| compound | symmetry | system | theory | remark | result |
|---|---|---|---|---|---|
| CaMg₅Y₄ | P4/mmm | - | r2SCAN | - | lattice constant a 3.836 Å; lattice constant c 19.30 Å |
| HfZrTi2S8 | P-1 | - | HSE06+D3 | - | theoretical band gap 1.13 eV |
| CsNa5As2 | P3m1 | - | M11 | - | theoretical band gap 4.29 eV |
| MnV₂Co₄Ga | I4mm | - | r2SCAN | - | density of states within about 0.4 eV of the Fermi level 0.467 states/eV per atom; spin polarisation near the Fermi level 81.28 %; largest spin moment on one atom 3.357 μB; energy of mixing from Mn3Co4Ga and V3Co4Ga in the I4/mmm structure -38.15 meV/atom |
| Al5P4As | Cm | (010) surface, 7.8 Å film | PBEsol | - | ionization energy 5.70 eV |
| W₃Rh₅ | Amm2 | neutral W vacancy (site 2 of 3), in the tungsten-rich limit, using a cell of 32 atoms | r2SCAN | - | formation energy 1.95 eV |
| V₂MoAu(101) slab | P4/nmm | film thickness 9.0 Å | r2SCAN | - | work function 4.17 eV |
| Ni₃Sn | P6₃/mmc | substitutional Au impurity at the Sn site, on 1 of 6 sublattice sites | PET-OMat-S (machine-learned potential) | - | substitution energy 1.13 eV |
| SrAg₂GeS₄ | I222 | substitutional Cu impurity at the Ag site, on 1 of 8 sublattice sites | HSE06 | - | substitution energy -0.17 eV |
| VSiSb(100) slab | P4/nmm | film thickness 3.5 Å | MVS | doubtful | density of states within about 0.2 eV of the Fermi level 0.333 states/eV per atom |
| RuPdO₄(010) slab | Cmmm | film thickness 9.5 Å | r2SCAN | - | density of states within about 0.2 eV of the Fermi level 0.947 states/eV per atom |
| Na2TiF6 | P-31m | neutral Ti-on-Na antisite, 27-atom cell | r2SCAN+D3(BJ) | doubtful: the run may have ended in a false, metastable or unconverged electronic or spin state | largest spin moment on one atom 0.904 μB |
| ZrTa2AlC4 | P1 | - | PBEsol | - | density of states within about 0.4 eV of the Fermi level 0.194 states/eV per atom |
| Zn₂Pt₁₉Ag₁₅ | P1 | two dopants in close proximity | PBEsol | doubtful: the reference from which the result counts may be unsound | interaction energy of the pair (negative for attraction) -0.184 eV |
| Nb6WPd | I4/mmm | - | HSE12 | - | theoretical band gap 0.00 eV |
| In3AlP3As | Pmm2 | neutral As vacancy, 32-atom cell, from the pure elements | rev-vdW-DF2 | doubtful: it includes the strain energy of another functional's geometry | formation energy 1.99 eV |
| NiBi3 | Pnma | (010) surface, 10.2 Å film | r2SCAN | - | density of states within about 0.2 eV of the Fermi level 0.288 states/eV per atom |
| Ba₆ZrS₈ | Fm3̄m | substitutional As impurity at the S site (5-fold site), on 1 of 16 sublattice sites | r2SCAN+rVV10 | - | net spin moment of the cell 1 μB; largest spin moment on one atom 0.501 μB |
| Ga₉NAs₈ | P31m | neutral As vacancy (site 1 of 3), 36-atom supercell | HSE06 | - | theoretical widest gap near the Fermi level 0.312 eV |
| AuBi(110) slab | Fm3̄m | film thickness 10.3 Å | HISS+SOC | doubtful: it includes the strain energy of another functional's geometry | surface energy 0.52 J/m² |
| V3Si2 | P4/mbm | (100) surface, 12.6 Å film | PET-MAD-S 1.6 (machine-learned potential) | - | surface energy 2.88 J/m² |
| Sr4IrAu | P4/mmm | (101) surface, 16.9 Å film | HSE06 | doubtful: it includes the strain energy of another functional's geometry | surface energy 0.39 J/m² |
| ordered Ta₀.₅Nb₀.₅Pt₇ | P4/mmm | neutral Ta on the Pt site (site 4 of 5), 32-atom supercell | OFR2 | - | density of states within about 0.4 eV of the Fermi level 0.788 states/eV per atom |
| NaSO₄(001) slab | P1̄ | film thickness 5.8 Å | HSE06 | - | theoretical band gap 6.76 eV |